Q: What does r2SCAN+rVV10 give for Sn₃SbSe₆ in P2₁/m?
A: The N(EF) including spin-orbit coupling is 0.27 per eV per atom.

Q: What does r2SCAN+rVV10 give for MoTeS in R3m?
A: The avg. Bader vol. (Mo) is 14.3 Å³, the avg. Bader vol. (Te) is 27.5 Å³ and the avg. Bader vol. (S) is 22.6 Å³.

Q: What does r²SCAN give for ZnNi₇P₂ in I4/mmm?
A: The unscreened plasma energy of the conduction electrons is 4.09 eV, the minimum unscreened ħω_p over polarizations is 3.90 eV, the lowest bulk plasmon energy is 18.26 eV, the plasmonic figure of merit −ε′/ε″ at 633 nm is 0.29, the percentage of solar radiation absorbed by an opaque slab is 37 % and the fraction of daylight transmitted by a 10-nm-thick film is 25 %.

Task: estimate the r2SCAN+U result for Dy2NiMnO6 in P21/c.
Answer: total magnetization excluding 4f moments 5 μB per formula unit and magnetic polarization J with 4f moments omitted 0.54 T

Q: What does r²SCAN give for Zr₂YB₆ in P6/mmm?
A: The dNN(B–B) is 1.80 Å, the Zr–B nearest-neighbor distance is 2.59 Å and the Y–B nearest-neighbor distance is 2.62 Å.

Task: estimate the r2SCAN+U result for PuBa₃O₆ in P2₁/c.
Answer: Pu–O nearest-neighbor distance 2.05 Å and Ba–O nearest-neighbor distance 2.61 Å

Q: What does r²SCAN give for Au₆LaBa₂ in P6/mmm?
A: The computed band-gap energy is 0.0 eV.

Q: What does r²SCAN give for Ti6Fe5Cu in Immm?
A: The heat of formation is -0.2 eV/atom.